First-principles data

r²SCAN predicts that an O atom (bonded to 3 In and 1 Ga at 1.99 to 2.26 Å) (the higher in coupling of 2 such) in a-InGaO (In:Ga = 1:1) (defect-free, melt-quenched sample 6) (remark: such values missed their lab check; a learned potential made the glass) has a quadrupole coupling C_Q of ¹⁷O of 1.44 MHz and a field-gradient asymmetry η of 0.36.
G0W0@ωB97X-D3(BJ)//ωB97X-D3(BJ) gives gaseous Pt(O2CH)2 (name: bis(formato)platinum) (remark: not checked against measurements) a binding energy of occupied level 13 (counted from the highest, with levels of like energy grouped) of 17.6 eV, a binding energy of occupied level 14 (counted from the highest, with levels of like energy grouped) of 18.0 eV, a binding energy of occupied level 15 (counted from the highest, with levels of like energy grouped) of 21.0 eV, a binding energy of occupied level 16 (counted from the highest, with levels of like energy grouped) of 21.3 eV, a binding energy of occupied level 17 (counted from the highest, with levels of like energy grouped) of 31.3 eV and a binding energy of occupied level 18 (counted from the highest, with levels of like energy grouped) of 34.6 eV.
HSE06 gives Si on C's site near the interface of SiO2 on the polar faces of 4H-SiC (model 3) (3.8 Å into the 4H-SiC from interface 1, the Si face, (0001), of 4H-SiC against SiO2, at a site bonded to 4 Si) (remark: one site in one model; this method missed its lab check) an isotropic Si-29 hyperfine coupling of the atom with the most spin (charge state +1) of -8.0 MHz.
rev-vdW-DF2 predicts that HCO on Cp-precovered Rh(211) (1.7 Cp/nm²) (in-plane cell area 1.78 nm²) (remark: this method missed its lab check on clean surfaces; the search may have missed a lower arrangement of the layer; the clean surface's cell may differ in width) has a change in adsorption energy from the clean surface (positive if weaker) of -0.01 eV.
HSE06 (relaxed in HSE06) predicts that interstitial O in amorphous InGaZnO4 (at a site where it rests at charge 0 as a peroxide ion, with O bonded to Ga at 2.00 Å, Zn at 2.28 Å, and O bonded to Ga at 1.93 Å, Zn at 2.14 Å, In at 2.43 Å, Fermi level at the conduction band minimum, against ½O2) (remark: a learned potential made the glass; not checked against measurements, and a related check on crystals missed; one site in one model) has a formation energy (charge -1) of -0.05 eV.
HSE06-D3(BJ)//r2SCAN+rVV10 gives the ligand transfer F* + Sn(CH3)4 → CH3* + SnF(CH3)3, which hands CH3 to a top Si atom (originally bonded to 3 O and 1 F) on α-cristobalite SiO₂(101) slab with a surface concentration of 4.9 F atoms per nm² (surface area of 1.63 nm² per cell) (remark: r2SCAN+rVV10 missed its lab check on barriers) an activation barrier (from the adsorbed state) of 1.87 eV, a transition-state energy (relative to the separated reactants) of 1.41 eV, a reverse barrier (from the adsorbed products) of 1.73 eV and an overall barrier (largest rise from any state to a later one, desorption included) of 1.87 eV.
HSE06 gives O on As's site in Ga7AlAs8 [F-43m] (an ordered alloy, on the 16e site with 1 Al + 3 Ga neighbours at a mean 2.45 Å) a distance from the O atom to its nearest neighbour, Al (charge +1) of 1.84 Å, a displacement of the O atom from the lattice site (charge +1) of 0.52 Å, a distance from the O atom to its nearest neighbour, Al (charge -1) of 1.78 Å and a displacement of the O atom from the lattice site (charge -1) of 0.85 Å.
RPBE + harmonic transition-state theory on rescaled r2SCAN geometries and vibrations gives an extra F atom in amorphous Al60Ti40 (mean over cells, no tunneling) (remark: not checked against measurements; the chain of hops may not join up in DFT; for H in metallic glasses such barriers are mostly above the measured ones; a learned potential made the glass; may be off by several orders of magnitude) a log10 of the diffusivity in m²/s (25 °C) of -29.0, a log10 of the diffusivity in m²/s (100 °C) of -24.5 and a log10 of the diffusivity in m²/s (400 °C) of -16.3.
harmonic transition-state theory on r2SCAN+rVV10//rev-vdW-DF2 predicts that AlI₃* dissociation to AlI₂* + I* over Cl-precovered (8.2 nm⁻²), Al-terminated θ-CuAl₂(001) (in-plane cell area 1.46 nm²) (remark: the same calculation in rev-vdW-DF2 missed its lab check on clean surfaces' barriers; the surface itself rearranges; the layer rearranges into a higher form than its reference, and a lower one may exist; any barrier to entering the layer is left out; may be too fast, as any rise to the separated fragments isn't counted) has a log10 of the reaction probability per collision from the gas (300 °C, if the layer doesn't block it) of -6.1.
r2SCAN+rVV10 predicts that a near-interface O dangling bond back-bonded to two Al for amorphous Al₂O₃ on monolayer MoS₂ (1.2 Å into the amorphous Al2O3 from interface 1, Fermi level at the VBM of monolayer MoS2, against H2 molecules) (remark: one site in one model; includes a wider rearrangement of the stack; not checked against measurements) has a formation energy from the H-passivated site (charge 0) of 2.94 eV.
PBEsol predicts that Sb_6 cluster on the clean RuAl(110) surface (most stable structure that is 3D or stands on the surface) has a shortest Sb-Sb distance within the cluster of 2.89 Å, a shortest distance to a surface Ru atom of 2.60 Å, a net Bader charge on the cluster of 0.07 e, a net Hirshfeld spin moment on the cluster of 0.0 μB and an adhesion energy against the free cluster frozen in this shape (positive if bound) of 13.40 eV.
r2SCAN+rVV10 predicts that layered hexagonal (held flat) GaN with Li on 8.33% of the cation sites and Ta on 8.33% of the cation sites (stress-free, one quasi-random Ga40Li4Ta4N48 cell) has a volume per cation site of 22.40 Å³ and a c/a ratio of 1.398.